First-principles data

Formula, System, Functional, Remark, Vertical trap level ET − EV(a-HfO2) for charge +1 → 0 [eV], "E(q = 0, geometry of q = +1) − E(q = 0, relaxed geometry) [eV]", Vertical trap level ET − EV(a-HfO2) for charge 0 → +1 [eV], "E(q = +1, geometry of q = 0) − E(q = +1, relaxed geometry) [eV]", ΔQ between the relaxed geometries of charge states +1 and 0 [amu^½ Å]
vacant O site near the boundary between non-crystalline HfO2 and non-crystalline Al2O3, "3.0 Å into the amorphous HfO2 from interface 2, at a site bonded to 2 Hf", HSE06 hybrid DFT, one site in one model; this method missed its lab check; includes rebonding, 5.44, 1.21, 2.72, 1.51, 9.8